{"compound": "wet-etch step in which HF and H₃O⁺ in water jointly break the Si-N bond of the SiCN cluster model Si(OH)₃-N(CH₃)SiH₃", "system": "with 3 extra water molecules treated explicitly, 1 mol L⁻¹ preassembled etchant, via an associative pathway", "method": "ωB97M-V/SMD//B3LYP-D4", "remark": "this method missed its lab check", "electronic energy ΔE of the prereaction complex referenced to the free reactants [kJ/mol]": -70.9, "E_el(TS1) − E_el(separated reactants) for Si–F bond formation with H transfer [kJ/mol]": -55.3, "electronic energy of the intermediate adduct with respect to the isolated reactants [kJ/mol]": -119.3, "E_el(TS2, Si–N cleavage) − E_el(separated reactants) [kJ/mol]": -89.4, "ΔE_elec of the product complex vs. separated reactants [kJ/mol]": -155.7}
{"compound": "aqueous-phase silicon–oxygen bond scission by H₃PO₄ with H₃O⁺ participation in silicon oxynitride modeled as the Si(NH₂)₃-OSiH₃ cluster", "system": "with 3 extra water molecules treated explicitly, 1 mol L⁻¹ preassembled etchant, via an associative pathway", "method": "ωB97M-V/SMD//B3LYP-D4", "remark": "this method missed its lab check", "electronic energy ΔE of the prereaction complex referenced to the free reactants [kJ/mol]": -102.6, "electronic energy of the first saddle point (Si–O bond formation) measured from the separated reactants [kJ/mol]": -87.1, "first-intermediate (adduct) electronic energy relative to the free reactants [kJ/mol]": -189.8, "electronic energy of TS2 (2 H transfers) relative to the separated reactants [kJ/mol]": -161.7, "electronic energy of the second reaction intermediate (adduct) measured from the reactants at infinite separation [kJ/mol]": -184.1, "ΔE_elec of TS3 relative to the reactant asymptote, Si-O bond formation and single H transfer [kJ/mol]": -165.4}
{"compound": "the aqueous cleavage of the Si-O bond of Si(OH)3-OAs(OH)2 (a cluster model of arsenic-doped oxide) by HF with HCl", "system": "3 further explicit waters, etchant at 1 mol/L, its parts already together, associative path", "method": "ωB97M-V/SMD//B3LYP-D4", "remark": "this method missed its lab check", "electronic energy ΔE of the prereaction complex referenced to the free reactants [kJ/mol]": -64.8, "E_el(TS1) − E_el(separated reactants) for Si–F bond formation with H transfer [kJ/mol]": -21.7, "first-intermediate (adduct) electronic energy relative to the free reactants [kJ/mol]": -71.1, "electronic energy ΔE of the second TS (transfer of H) measured from the separated reactants [kJ/mol]": -47.3, "electronic energy of the second reaction intermediate (adduct) measured from the reactants at infinite separation [kJ/mol]": -52.9, "electronic energy of TS3 (H transfer) relative to the separated reactants [kJ/mol]": -39.1}
{"compound": "SiH(SiH₃)₂-H + H₂O₂ reaction (aqueous Si-H oxidation, cluster model of Si)", "system": "stepwise oxidation mechanism, 6 additional explicit waters, etchant concentration 1 mol/L", "method": "ωB97M-V/SMD//B3LYP-D4", "remark": "this method missed its lab check", "electronic energy ΔE of the prereaction complex referenced to the free reactants [kJ/mol]": -18.6, "electronic energy of the first saddle point (Si–O bond formation) measured from the separated reactants [kJ/mol]": 50.9, "electronic energy of the intermediate adduct with respect to the isolated reactants [kJ/mol]": 46.9, "ΔE(TS2) relative to separated reactants, H-O formation with Si-H and O-O cleavage and H transfer [kJ/mol]": 94.9, "ΔE_elec of the product complex vs. separated reactants [kJ/mol]": -441.6}
{"compound": "aqueous F⁻/NH₄⁺ cleavage of the Ge–Ge bond in GeH₂(OH)–GeH₃, a cluster model for germanium", "system": "with 3 extra water molecules treated explicitly, 1 mol L⁻¹ preassembled etchant, via an associative pathway", "method": "ωB97M-V/SMD//B3LYP-D4", "remark": "this method missed its lab check", "electronic energy ΔE of the prereaction complex referenced to the free reactants [kJ/mol]": -42.7, "first-intermediate (adduct) electronic energy relative to the free reactants [kJ/mol]": -24.6, "electronic energy of TS2 (Ge–Ge bond cleavage) relative to separated reactants [kJ/mol]": 62.7, "electronic energy of IM2 (bond cleaved, new group attached to the centre) with respect to the isolated reactants [kJ/mol]": 55.2, "electronic energy of TS3 (H transfer) relative to the separated reactants [kJ/mol]": 83.3, "ΔE_elec of the product complex vs. separated reactants [kJ/mol]": -26.8}
{"compound": "Si(OH)₃-Si(SiH₃)₂GeH₃/F⁻ etch reaction (SiGe cluster model, Si-Si bond breaking, aqueous)", "system": "extra explicit waters: 3, etchant: 1 M, mechanism: associative", "method": "ωB97M-V/SMD//B3LYP-D4", "remark": "this method missed its lab check", "electronic energy ΔE of the prereaction complex referenced to the free reactants [kJ/mol]": -64.0, "electronic energy of the first saddle point (Si–F bond formation) measured from the separated reactants [kJ/mol]": -48.6, "first-intermediate (adduct) electronic energy relative to the free reactants [kJ/mol]": -57.8, "electronic energy of TS2 (Si–Si bond cleavage) relative to separated reactants [kJ/mol]": -50.3, "electronic energy of IM2 (bond cleaved, new group attached to the centre) with respect to the isolated reactants [kJ/mol]": -88.6, "electronic energy of TS3 (H transfer) relative to the separated reactants [kJ/mol]": -56.1}
{"compound": "HF-mediated oxidation of the Si-Si linkage of cluster SiH₂(OH)-SiH₃ (silicon model) by peracetic acid in H2O", "system": "stepwise oxidation mechanism, with 3 additional explicit waters, etchant as a preformed complex at 1 M", "method": "ωB97M-V/SMD//B3LYP-D4", "remark": "this method missed its lab check", "electronic energy ΔE of the prereaction complex referenced to the free reactants [kJ/mol]": -35.8, "E_el(TS1) − E_el(separated reactants) for Si–O bond formation with H transfer [kJ/mol]": 11.2, "electronic energy of the intermediate adduct with respect to the isolated reactants [kJ/mol]": 8.7, "electronic energy of the second transition state relative to the separated reactants (Si-O forms, Si-Si breaks, O-O breaks and 3 H transfers) [kJ/mol]": 28.6, "ΔE_elec of the product complex vs. separated reactants [kJ/mol]": -585.1}
{"compound": "NH₃-assisted hydrolysis of the Si–N bond in the silicon oxynitride cluster model Si(OSiH₃)₂(NH₂)-NHSiH₃ in aqueous solution", "system": "extra explicit waters: 3, etchant: 1 M, mechanism: associative", "method": "ωB97M-V/SMD//B3LYP-D4", "remark": "this method missed its lab check", "electronic energy ΔE of the prereaction complex referenced to the free reactants [kJ/mol]": -39.4, "E_el(TS1) − E_el(separated reactants) for Si–O bond formation with H transfer [kJ/mol]": -19.0, "first-intermediate (adduct) electronic energy relative to the free reactants [kJ/mol]": -46.9, "electronic energy ΔE of the second TS (transfer of H) measured from the separated reactants [kJ/mol]": -27.0, "electronic energy of the second reaction intermediate (adduct) measured from the reactants at infinite separation [kJ/mol]": -85.9, "electronic energy of TS3 (H transfer) relative to the separated reactants [kJ/mol]": -64.8}